DFT results

gas-phase reaction Ti(CH2Ph)Cl3 → TiCl3 + CH2Ph by a collision-limit estimate on CCSD(T)//PBE0-D3(BJ) (remark: not checked against measurements) -> upper bound on log10(k∞/s⁻¹) at 200 °C -2.0, upper bound on log10(k∞/s⁻¹) at 300 °C 1.7, upper bound on log10(k∞/s⁻¹) at 400 °C 4.3
GeH(GeH3)2-H oxidation at the Ge-H bond (Ge cluster model, oxidant: HO2⁻, solvent: water), concerted oxidation with 6 additional explicit waters, etchant concentration 1 mol L⁻¹ by r2SCAN-D4/SMD//B3LYP-D4 (remark: this method missed its lab check; ωB97M-V's barriers for Ge and SiGe are far above those from measured etch rates) -> activation free energy at 25 °C (largest rise from the reactants or any earlier minimum) 75.5 kJ mol⁻¹, log10(k_Eyring/s⁻¹) per bond at 25 °C with 1 mol/L etchant -0.4
second transition state in the aqueous cleavage of the Si-N bond of Si(NHSiH3)(NH2)2-NH2 (a cluster model of silicon nitride) by acid hydrolysis with H3O⁺, 3 further explicit waters, etchant at 1 mol/L, associative path; at this point: H transfer by B3LYP-D4/C-PCM -> internuclear distance of the scissile Si–N bond to the leaving group 2.017 angstrom, imaginary frequency (absolute value) 562 1/cm
amorphous indium gallium zinc oxide with an atomic ratio of In:Ga:Zn = 1:3:2, O atom (bonded to 2 Ga and 1 Zn; 3.28 Å from the defect) at interstitial H (charge +1; as a hydroxyl; nearest metals Ga at 2.4 Å, In at 2.7 Å, In at 2.7 Å, Ga at 3.0 Å and Zn at 3.3 Å) by DFT (r2SCAN) (remark: such values missed their lab check; a learned potential made the glass) -> C_Q (e²qQ/h) of ¹⁷O 5.16 MHz, asymmetry parameter η of the electric field gradient tensor 0.44
copper dialuminide (CuAl2) (I4/mcm, No. 140), solute Ag atoms, rich conditions defined by equilibrium with the elemental solids or by vacancy formation energies falling to zero, other intermetallic or compound phases disregarded by PBEsol on r2SCAN geometries (remark: the same calculation in r2SCAN missed its lab check) -> Q (V_Al mechanism, equilibrium, Cu-rich, from the most stable site) 1.72 eV, equilibrium activation energy Q for diffusion via Al vacancies in the Al-rich limit, measured from its lowest-energy site 2.32 eV
amorphous-state HfF4, reaction Hf* + 4 F* + CH4(g) → Hf vacancy + HfF3(CH3)(g) + HF(g) at a top Hf atom (originally bonded to 6 F), 1.39 nm² slab cell by r2SCAN+rVV10 (remark: this method missed its lab check on which materials etch; one site of one small amorphous model) -> overall ΔE per removed atom 5.27 eV
hydroxylated α-Al2O3(0001) surface with 15.3 bridging OH groups per nm², adsorbed product of the step O-H* + TiCl4 → O-TiCl3* + HCl, θ = 0.73 nm⁻² by r2SCAN on r2SCAN+rVV10 geometries (remark: the product may have lower forms) -> adsorption-induced vacuum level shift ΔE_vac (relative to the surface without adsorbate) 1.52 eV
RuAl(001)/PbTiO3(001)/RuAl(001) capacitor (P4mm film, Ru-terminated electrodes) under short-circuit boundary conditions, single-domain PbO-terminated slab, 17 cation layers thick, CsCl-type RuAl constrained to the slab's in-plane lattice, abrupt contacts by LDA on r2SCAN+rVV10 geometries (remark: not checked against measurements; the electrode is strained by up to 8.0%; a band edge may be pinned at the Fermi level) -> out-of-plane electric field in the film (negative when opposite to the polarization) 0.3 MV/cm
gas-phase dissociative ionization e⁻ + Mo(EtCp)(CO)(NO) → Mo(CO)(NO) + EtCp⁺ + 2 e⁻ by PBE0-D3(BJ)//ωB97X-D3(BJ) (remark: not checked against measurements; the double hybrid and the other functionals disagree; a ground state's spin is unsure) -> 0 K thermochemical threshold energy 12.24 eV
amorphous indium gallium zinc oxide with an atomic ratio of In:Ga:Zn = 2:2:1, O atom (bonded to 2 In, 1 Ga and 1 Zn at 1.94 to 2.24 Å) (the highest in coupling of 3 such), undefected host, quenched structure no. 1 by r2SCAN with semicore states (remark: such values missed their lab check; a learned potential made the glass) -> C_Q (e²qQ/h) of ¹⁷O 2.73 MHz
wurtzite AlN with Mg on 16.7% of the cation sites and Zr on 16.7% of the cation sites, (0001) film at -2% biaxial strain, one quasi-random Al32Mg8Zr8N48 cell by DFT (r2SCAN) (remark: the same calculation in r2SCAN+rVV10 missed its lab check) -> εxx^∞ (x ⊥ c) 4.90, high-frequency relative permittivity ε∞ along c 5.11
monoclinic zirconium dioxide, V_Zr, charge -3, spin 1/2, about C1 symmetry, nucleus: Zr with 7 O at 2.04 to 2.29 Å, 2.06 Å from the atom with the most spin by r2SCAN on HSE06 geometries (remark: this charge is never the stable one) -> N↑ − N↓ in the atom's Voronoi cell -0.015 electrons